[r²SCAN] MgTi3Ir2NiIn2 [Amm2]: volume = 16.3 Å³ per atom
[rVV10] ordered SiS0.5Se1.5 [C2/m], C2/m ordering, 0% unlike pairs: volume = 27.2 Å³ per atom
[r2SCAN-L] Co3Ni [P-6m2], +0.5% biaxial strain in the (0001) plane: volume = 10.7 Å³ per atom
[MACE-MPA-0 (machine-learned potential)] YPd5Se [P4/mmm]: volume = 17.8 Å³ per atom